With r²SCAN molecular dynamics, we obtain for one impact of a neutral 25 eV Kr atom on non-crystalline SiO₂ having 1.4 free OH groups per nm² of surface (incident along the normal, aimed at a point 0.1 Å from the highest Si atom, on a line that passes 1.28 Å from O at the top and 1.96 Å from H 0.1 Å above the top, slab at 0 K) (remark: not checked against measurements; one trajectory, not a mean; a learned potential made the glass) a post-relaxation number of broken bonds between the remaining slab atoms of 3 and a post-relaxation number of new bonds between the remaining slab atoms of 4.